{"formula": "Rb2MoO4", "sg": "C2/m", "xc": "G0W0 with the Bethe-Salpeter equation (from r²SCAN)", "remark": "estimated for the indirect exciton, with the direct one at 4.70 eV", "computed optical gap by G0W0 and the Bethe-Salpeter equation [eV]": 4.54}
{"formula": "Bi3 I1 O4", "sg": "C2/c", "xc": "r²SCAN+D4", "volume [Å³/atom]": 20.8}
{"formula": "Er1 Ir1 Sb1", "sg": "F-43m", "xc": "r²SCAN+rVV10", "volume [Å³/atom]": 22.6}
{"formula": "Cl5 Na2 Pd1", "sg": "P-1", "case": "spin-restricted", "xc": "r2SCAN meta-GGA", "density [g/cm³]": 2.78, "cohesive energy [eV/atom]": 2.93}